formula, space group, functional, volume [Å³/atom]
NbTaCa4N6, "C2, monoclinic", r2SCAN meta-GGA, 12.9